Simulation summary

| formula | symmetry | system | theory | remark | result |
|---|---|---|---|---|---|
| D022 TaNi3 | I4/mmm | (001) top surface, current along [100], single crystal with fully diffuse surfaces | r2SCAN + a Boltzmann size-effect model | not checked against measurements; its bulk resistivity comes from a calculation that missed its lab check | electrical resistivity at T = 295 K for a square cross-section interconnect line with 5 nm width 24.7 μΩ-cm; electrical resistivity at T = 295 K for a square cross-section interconnect line with 10 nm width 17.4 μΩ-cm; electrical resistivity at T = 295 K for a square cross-section interconnect line with 20 nm width 13.2 μΩ-cm |
| Heusler Cu2TiAl | - | Fuchs–Sondheimer p = 0, no grain-boundary scattering, averaged over orientations | RPBE + a Boltzmann size-effect model | not checked against measurements; its bulk resistivity comes from a calculation that missed its lab check | electrical resistivity at T = 295 K for a square cross-section interconnect line with 5 nm width 40.3 μΩ-cm; electrical resistivity at T = 295 K for a square cross-section interconnect line with 10 nm width 28.1 μΩ-cm; electrical resistivity at T = 295 K for a square cross-section interconnect line with 20 nm width 22.1 μΩ-cm; electrical resistivity at T = 295 K for a square cross-section interconnect line with 50 nm width 18.9 μΩ-cm |
| alpha-titanium silicocarbide | - | monocrystalline with (10-11) top facet, current flow in the plane of that facet and normal to [-12-10], zero surface specularity | r2SCAN + a Boltzmann size-effect model | not checked against measurements; its bulk resistivity comes from a calculation that missed its lab check | electrical resistivity at T = 295 K for a square cross-section interconnect line with 5 nm width 44.4 μΩ-cm; electrical resistivity at T = 295 K for a square cross-section interconnect line with 10 nm width 34.5 μΩ-cm; electrical resistivity at T = 295 K for a square cross-section interconnect line with 20 nm width 29.1 μΩ-cm |
| hexagonal SrPd5 | P6/mmm, no. 191 | single-crystalline, (10-10) top surface, I ∥ [0001], specularity parameter p = 0 at all surfaces | r2SCAN + a Boltzmann size-effect model | not checked against measurements; its bulk resistivity comes from a calculation that missed its lab check | electrical resistivity at T = 295 K for a square cross-section interconnect line with 5 nm width 26.3 μΩ-cm; electrical resistivity at T = 295 K for a square cross-section interconnect line with 10 nm width 21.9 μΩ-cm; electrical resistivity at T = 295 K for a square cross-section interconnect line with 20 nm width 19.5 μΩ-cm |
| hexagonal ReBe2 | P63/mmc, no. 194 | Fuchs–Sondheimer p = 0, no grain-boundary scattering, averaged over orientations | r2SCAN + a Boltzmann size-effect model | not checked against measurements; its bulk resistivity comes from a calculation that missed its lab check | electrical resistivity at T = 295 K for a square cross-section interconnect line with 5 nm width 35.0 μΩ-cm; electrical resistivity at T = 295 K for a square cross-section interconnect line with 10 nm width 24.9 μΩ-cm; electrical resistivity at T = 295 K for a square cross-section interconnect line with 20 nm width 19.9 μΩ-cm; electrical resistivity at T = 295 K for a square cross-section interconnect line with 50 nm width 17.1 μΩ-cm |
| gamma-TiCu | P4/nmm | (101) top surface, current along [010], single crystal with fully diffuse surfaces | r2SCAN + a Boltzmann size-effect model | not checked against measurements; its bulk resistivity comes from a calculation that missed its lab check | electrical resistivity at T = 295 K for a square cross-section interconnect line with 5 nm width 34.4 μΩ-cm; electrical resistivity at T = 295 K for a square cross-section interconnect line with 10 nm width 25.1 μΩ-cm; electrical resistivity at T = 295 K for a square cross-section interconnect line with 20 nm width 20.4 μΩ-cm |
| rock-salt zirconium mononitride | - | Fuchs–Sondheimer p = 0, no grain-boundary scattering, averaged over orientations | r2SCAN + a Boltzmann size-effect model | not checked against measurements; its bulk resistivity comes from a calculation that missed its lab check; the phonons aren't converged | electrical resistivity at T = 295 K for a square cross-section interconnect line with 5 nm width 27.1 μΩ-cm; electrical resistivity at T = 295 K for a square cross-section interconnect line with 10 nm width 20.3 μΩ-cm; electrical resistivity at T = 295 K for a square cross-section interconnect line with 20 nm width 17.1 μΩ-cm; electrical resistivity at T = 295 K for a square cross-section interconnect line with 50 nm width 15.3 μΩ-cm |
| cubic Li2AgSn | F-43m, no. 216 | single-crystalline, (110) top surface, I ∥ [1-10], specularity parameter p = 0 at all surfaces | r2SCAN + a Boltzmann size-effect model | not checked against measurements; its bulk resistivity comes from a calculation that missed its lab check | electrical resistivity at T = 295 K for a square cross-section interconnect line with 5 nm width 33.8 μΩ-cm; electrical resistivity at T = 295 K for a square cross-section interconnect line with 10 nm width 21.1 μΩ-cm; electrical resistivity at T = 295 K for a square cross-section interconnect line with 20 nm width 14.7 μΩ-cm |